formula	system	functional	remark	result
α-quartz SiO2(0001) surface with 9.7 F atoms/nm²	etch step (*O)2SiF2 + FNO(g) → (*O)SiF3 + *ONO (FNO breaking the Si-O back bond), 1.44 nm² cell	transition-state theory on HSE06-D3(BJ)//r²SCAN+rVV10 with a ωB97M-V cluster correction	r2SCAN+rVV10 missed its lab check on barriers; a lower path may exist	log10 of the reaction rate per free site in s⁻¹ from the gas phase at 1 Torr and 25 °C -11.9; log10 of the reaction rate per free site in s⁻¹ from the gas phase at 1 Torr and 250 °C -6.6; log10 of the reaction rate per free site in s⁻¹ from the gas phase at 1 Torr and 600 °C -3.6; log base 10 of the per-second reaction rate constant of the adsorbed species at 25 °C -3.4
otherwise hydrogen-terminated Si(001) 2x1 surface	reaction SiH3Cl(g) → SiH3* + Cl* (dissociative adsorption) at the two atoms of one dimer (bare Si and bare Si), 2.36 nm² cell	transition-state theory on HSE06-D3(BJ)//r²SCAN+rVV10 with a ωB97M-V cluster correction	r2SCAN+rVV10 missed its lab check on barriers	log10 of the reaction rate per free site in s⁻¹ from the gas at 1 Torr and 400 °C 3.5; log10 of the reaction rate per free site in s⁻¹ from the gas at 1 Torr and 600 °C 3.2; log10 of the reaction rate per free site in s⁻¹ from the gas at 1 Torr and 800 °C 3.1; log10 of the reaction rate per free site in s⁻¹ from the gas at 1 Torr and 1000 °C 3.0; log10[k(400 °C)/s⁻¹], starting from the adsorbed state 10.2; log10[k(600 °C)/s⁻¹], starting from the adsorbed state 10.7
bare Si0.5Ge0.5(001)-2×1 surface, epitaxially strained to silicon (−2.0%)	reaction SiH3CH3(g) → SiH2CH3* + H* (dissociative adsorption; SiH2CH3 goes to the Si atom and H to the Ge atom) at the two atoms of one dimer (bare Si and bare Ge), 2.36 nm² cell	transition-state theory on rev-vdW-DF2//r²SCAN+rVV10	r2SCAN+rVV10 missed its lab check on barriers; one random arrangement of the alloy	log10 of the reaction rate per free site in s⁻¹ from the gas at 1 Torr and 400 °C 0.2; log10 of the reaction rate per free site in s⁻¹ from the gas at 1 Torr and 600 °C 0.6; log10 of the reaction rate per free site in s⁻¹ from the gas at 1 Torr and 800 °C 1.0; log10 of the reaction rate per free site in s⁻¹ from the gas at 1 Torr and 1000 °C 1.2; log10[k(400 °C)/s⁻¹], starting from the adsorbed state 7.9; log10[k(600 °C)/s⁻¹], starting from the adsorbed state 8.9
otherwise hydrogen-terminated Ge(001) 2x1 surface	reaction Si4H10(g) → Si2H5* + Si2H5* (dissociative adsorption) at the two atoms of one dimer (bare Ge and bare Ge), 2.56 nm² cell	transition-state theory on HSE06-D3(BJ)//r²SCAN+rVV10	r2SCAN+rVV10 missed its lab check on barriers	log10 of the reaction rate per free site in s⁻¹ from the gas at 1 Torr and 400 °C 4.2; log10 of the reaction rate per free site in s⁻¹ from the gas at 1 Torr and 500 °C 3.7; log10[k(300 °C)/s⁻¹], starting from the adsorbed state 9.7; log10[k(400 °C)/s⁻¹], starting from the adsorbed state 10.0; log10[k(500 °C)/s⁻¹], starting from the adsorbed state 10.3